First-principles data

## magnesium monoxide, Ga<sub>Mg</sub>, charge 0, spin 1/2, about Oh symmetry, nucleus: Mg with 6 O at 2.10 to 2.11 Å, 5.16 Å from the atom with the most spin, mean of 24 alike
DD-PBE0 on HSE06 geometries results
remark: this charge is never the stable one
C<sub>Q</sub>(²⁵Mg): 0.16 MHz
atomic spin population (Voronoi partitioning): 0.000 electrons

## boron nitride (F-43m, no. 216), Mg<sub>B</sub>–C<sub>N</sub>, charge -1, spin 1/2, about C3v symmetry, nucleus: Mg with 3 N at 1.83 Å and 1 C at 1.88 Å, part of the defect, 1.88 Å from the atom with the most spin
r2SCAN on HSE06 geometries results
C<sub>Q</sub>(²⁵Mg): 12.3 MHz
atomic spin population (Voronoi partitioning): 0.089 electrons